Computed values

Calculations on the (100) facet of orthorhombic MgSnN2 (magnesium tin nitride) [Pna21] (11.8-Å-thick slab) with HISS yield an E_vac − E_CBM of 3.87 eV.
With BLYP, we obtain for cubic Ir3V [Pm-3m] a density of states N(E) averaged over approximately EF ± 0.4 eV of 0.720 states/eV per atom.